{"compound": "triclinic MoTl3Br2Cl6", "space_group": "No. 2", "method": "r2SCAN+U+rVV10", "m* of holes at 2° from the c-axis [m₀]": 0.91, "hole effective mass m_h* at 3° from the (100) normal [m₀]": 28}
{"compound": "orthorhombic Ni3K2Se4", "space_group": "No. 70", "method": "DFT-r2SCAN", "hole effective mass along the a axis [m₀]": 0.99, "b-axis hole effective mass [m₀]": 1.0}
{"compound": "Ca(OH)2", "space_group": "P-3m1", "method": "r2SCAN+rVV10", "hole effective mass in the ab plane [m₀]": 1.6, "c-axis hole effective mass [m₀]": 3.7}
{"compound": "K5RhO4F2", "space_group": "Amm2", "method": "DFT-r2SCAN", "c-axis hole effective mass [m₀]": 9.4, "b-axis hole effective mass [m₀]": 12, "hole effective mass along the a axis [m₀]": 16}
{"compound": "rhombohedral potassium lead tribromide", "space_group": "No. 161", "method": "r2SCAN+rVV10", "hole effective mass in the ab plane [m₀]": 0.46, "c-axis hole effective mass [m₀]": 0.52}
{"compound": "monoclinic C7H9NOS", "space_group": "No. 14", "method": "r2SCAN+rVV10", "hole effective mass m_h* at 11° from the (100) normal [m₀]": 3.5, "b-axis hole effective mass [m₀]": 49}
{"compound": "monoclinic PbCaSr2S4", "space_group": "No. 10", "method": "r2SCAN+rVV10", "hole effective mass at 15° from [101] [m₀]": 0.50, "b-axis hole effective mass [m₀]": 0.69, "hole effective mass at 15° from [10−1] [m₀]": 2.1}
{"compound": "monoclinic Ba2LiB5O10", "space_group": "No. 11", "method": "DFT-r2SCAN", "b-axis hole effective mass [m₀]": 3.3, "effective hole mass along a direction 5° from the a axis [m₀]": 4.5, "hole effective mass at 5° from the c* axis [m₀]": 16}
{"compound": "Nb3I7Br", "space_group": "Cm", "method": "r2SCAN+rVV10", "hole effective mass along the a axis [m₀]": 1.5, "b-axis hole effective mass [m₀]": 1.5}
{"compound": "rhombohedral AcTlNa2Br6", "space_group": "No. 146", "method": "r2SCAN+rVV10", "hole effective mass in the ab plane [m₀]": 3.3, "c-axis hole effective mass [m₀]": 14}
{"compound": "triclinic C10H5BrF6O3S", "space_group": "No. 2", "method": "r2SCAN+rVV10", "m_h* (14° from b) [m₀]": 4.2, "hole effective mass m_h* at 15° from the (100) normal [m₀]": 14}
{"compound": "orthorhombic Li8As2Po", "space_group": "No. 71", "method": "DFT-r2SCAN", "hole effective mass along the a axis [m₀]": 0.33, "b-axis hole effective mass [m₀]": 0.64, "c-axis hole effective mass [m₀]": 1.5}